Simulation summary

r²SCAN-D4//ωB97X-D3(BJ) gives the gas-phase dissociative electron attachment e⁻ + SbCl2(NMe2) → SbCl(NMe2) + Cl⁻ (remark: not checked against measurements) an Eth (thermochemical, 0 K) of -0.05 eV.
r²SCAN-D4//ωB97X-D3(BJ) predicts that electron-impact dissociative attachment of HNO3 gas forming NO3 and H⁻ (parent molecule: nitric acid) (remark: not checked against measurements) has an Eth (thermochemical, 0 K) of 3.30 eV.
ωB97M-V//ωB97X-D3(BJ) gives the gas-phase ion-pair formation e⁻ + BH(OiPr) → BH⁻ + OiPr⁺ (rearranged) + e⁻ (remark: not checked against measurements) an Eth (thermochemical, 0 K) of 10.52 eV.
B2GP-PLYP-D3(BJ)//ωB97X-D3(BJ) gives the gas-phase ion-pair formation e⁻ + MgMe → Mg⁺ + CH3⁻ + e⁻ (remark: not checked against measurements) an Eth (thermochemical, 0 K) of 8.62 eV.